Computed values

Task: estimate the r2SCAN+U+rVV10 result for NaTlCuCl₆ (C2).
Answer: zz component of the Cu electric-field-gradient tensor in its principal axis system -17.8 ×10²¹ V/m², Cu-site field-gradient asymmetry parameter 0.01, abs(CQ) for Cu 94.5 MHz and highest-frequency Cu NQR line 47.2 MHz

Q: What does r2SCAN meta-GGA give for Mg2Pd4Ag3 (C2/m)?
A: The zz component of the Mg electric-field-gradient tensor in its principal axis system is -0.46 ×10²¹ V/m², the Mg-site field-gradient asymmetry parameter is 0.88, the abs(CQ) for Mg is 2.20 MHz and the highest-frequency Mg NQR line is 0.593 MHz.

Task: estimate the r2SCAN+rVV10 result for ordered PtTe₁.₅Se₀.₅ (C2/m).
Answer: zz component of the Se electric-field-gradient tensor in its principal axis system -4.77 ×10²¹ V/m² and Se-site field-gradient asymmetry parameter 0.01

Task: estimate the r2SCAN+rVV10 result for Y2BiAs (R-3m).
Answer: zz component of the As electric-field-gradient tensor in its principal axis system -1.26 ×10²¹ V/m², As-site field-gradient asymmetry parameter 0.00, abs(CQ) for As 9.48 MHz and highest-frequency As NQR line 4.74 MHz